DFT results

PtCuAl4 [R-3m] by optB86b-vdW → calculated bandgap 0.00 eV
Rb2 S1 Sb2 Te3 [No. 1] by DFT (PBEsol) → formation enthalpy -0.52 eV/atom
dicalcium cuprate [No. 71], +2% (100) biaxial strain, out-of-plane dimension fixed by MS0 → density of states within about 0.2 eV of the Fermi energy 0.117 states/eV per atom
Au3 Li1 Y4 [No. 123], -2.4% isotropic strain within the (001) plane by r2SCAN meta-GGA → unit cell dimension a 3.542 Å, lattice parameter c 14.77 Å, crystallographic density Dx 8.546 g/cm³, nearest-neighbor distance averaged over all atoms 3.062 Å, smallest first-neighbour distance of lithium 3.214 Å, longest Li bond length in the first coordination shell 3.675 Å